Calculated properties

Hf2ZrS2Se4, ultrathin sheet, -1% biaxial strain in its plane by DFT (PBE) => calculated Eg 0.51 eV
tungsten molybdenum selenide (W3MoSe8) (Pmm2), +3% uniaxial strain along [010], other dimensions held by GFN1-xTB (tight binding) => strain energy per atom 3.399 meV atom⁻¹, uniaxial stress (tension positive) 1.725 GPa
Ge3Hf3N8 (P-6), -1% biaxial strain in the (0001) plane by DFT (PBEsol) => strain perpendicular to the (0001) plane 0.616 %
cadmium rhodium oxide (CdRh2O4) (I41/amd), on the lattice of MgRh2O4 by AM05 => calculated Eg 0.91 eV
hafnium zirconium carbide (HfZr3C4) (P4/mmm), -0.5% biaxial strain in the (001) plane by DFT (PBE) => calculated Eg 0.00 eV
In5PAs2Sb2 (Cm) by DFT (PBEsol) => unit cell dimension a 14.58 Å, b-axis length 4.401 Å, c lattice constant 10.76 Å, density 5.522 g cm⁻³, average nearest-neighbor distance 2.639 Å, conventional unit-cell parameter β 119.6 degrees
AlAu (R-3m) by DFT (PBE) => density 10.66 g cm⁻³, average nearest-neighbor distance 2.711 Å, unit cell dimension a 3.175 Å, c lattice constant 11.98 Å, average distance from the Au site to its 12 nearest neighbors 2.943 Å [experiment: AlAu (monoclinic B31, P21/m): density = 10.7 g/cm³]
In2AlP2Bi (P3m1) by PET-OMAD-S (machine-learned potential) => formation energy -0.12 eV/atom
platinum gallium antimonide (Pt2GaSb) (Pmn21), +1.2% biaxial strain in the (001) plane by PET-OMAD-S (machine-learned potential) => strain energy per atom 2.657 meV atom⁻¹, average in-plane stress (σxx + σyy)/2 (tensile > 0) 1.981 GPa
Pr-Al-Sn compound PrAlSn (I41md) by DFT (PBE) => formation energy -0.54 eV/atom
HfZrS3Se (P3m1) by PBE+D3(BJ) (remark: without LO-TO splitting) => highest Γ-point phonon frequency 331 cm^-1
zirconium tantalum silicide (ZrTa7Si8) (Amm2) by DFT (PBEsol) => density 10.34 g cm⁻³, average nearest-neighbor distance 2.648 Å, unit cell dimension a 3.235 Å, b-axis length 16.09 Å, c lattice constant 9.763 Å, average Ta-site bond length (first coordination sphere) 2.837 Å
tantalum tungsten silicide (TaW3Si8) (C2/m) by DFT (PBE) => electronic DOS in a window of about ±0.4 eV centered on the Fermi energy 0.211 states/eV per atom
neodymium oxychloride (Cmme) by DFT (PBE) => unit cell dimension a 5.661 Å, b-axis length 5.696 Å, c lattice constant 6.931 Å, density 5.816 g cm⁻³, average nearest-neighbor distance 2.604 Å, minimum first-shell distance around O 2.338 Å
SiSSe (P3m1), on the lattice of GeSSe by DFT (LDA) => hole conductivity effective mass (directional harmonic mean) 0.460 m_0
Si6O (P-31c) by DFT (PBE) => calculated Eg 0.00 eV